Calculations on Co on Ga's site in wurtzite GaN [P63mc] (charge 0, spin 2, about Cs symmetry, nucleus: Ga with 4 N at 1.94 to 1.96 Å, 3.16 Å from the atom with the most spin) with r2SCAN on HSE06 geometries (remark: the isotropic part lacks core polarization; in a test radical the isotropic part was over 25% off the all-electron value) yield a ⁶⁹Ga isotropic hyperfine coupling of 6.21 MHz and a ⁶⁹Ga anisotropic hyperfine parameter b (A∥ = a + 2b) of 1.59 MHz.